{"formula": "SnSSe", "sg": "P63mc", "case": "+2% biaxial strain in the (0001) plane", "xc": "r2SCAN+D3(BJ)", "remark": "doubtful: two programs disagree under rev-vdW-DF2", "perpendicular strain ε_⊥ along the (0001) normal [%]": -1.467}